According to HSE06, Ga2GeMgN4 [I-42m] has a calculated energy gap of 3.40 eV. At the DD-r²SCANH with spin-orbit coupling level, ZnBe4Se5 (zinc beryllium selenide) [Cmc21] shows a calculated energy gap of 4.40 eV. At the HSE06 level, Cu3Ta2O8 (copper tantalum oxide) [P-1] shows a calculated energy gap of 3.35 eV. At the r2SCAN level, BiCa2O6Sb [P21/c] shows a calculated energy gap of 2.92 eV. At the HSE06 level, ordered AgMg0.5Cd0.5I3 [R3] shows a calculated energy gap of 3.15 eV. According to HSE06, TaNbO5 (tantalum niobium oxide) [Pnma] has a calculated energy gap of 4.31 eV. At the HSE06 level, CsSbO2 [C2/c] shows a calculated energy gap of 3.46 eV. At the HSE06 level, ordered PbHf0.25Ti0.75O3 [I4mm] shows a calculated energy gap of 3.33 eV. According to r2SCAN, Cu2VO4 [I41/amd] has a calculated energy gap of 0.00 eV. At the r2SCAN level, CsHf4NO7 [Cm] shows a calculated energy gap of 4.12 eV. At the HSE06 level, Zn3WO6 (zinc tungsten oxide) [P-421m] shows a calculated energy gap of 3.59 eV. According to HSE06, Sr2Pb6La4V5S22 [P-1] has a calculated energy gap of 0.79 eV.